{"compound": "cubic vanadium(II) chloride (VCl2)", "space_group": "Fd-3m", "method": "DFT-PBEsol", "frontier d-band width W [eV]": 1.36, "dominant hopping parameter t for the frontier d bands [eV]": 0.209, "variation in orbital energy among the frontier d orbitals [eV]": 0.03}
{"compound": "rhombohedral BaAc2Ge2O8", "space_group": "R-3m", "method": "DFT-r2SCAN", "ρ_calc [g/cm3]": 7.45, "E_compound − E_competing phases [meV/atom]": 13, "cohesive energy [eV/atom]": 5.92}
{"compound": "monoclinic TlAlTi2O6", "space_group": "C2/m", "method": "r²SCAN+rVV10", "net spin moment [μB per atom]": 0.00}
{"compound": "tetragonal K3Cu4F13", "space_group": "I4/mmm", "method": "DFT-r2SCAN", "formation energy from the elements [eV/atom]": -2.11}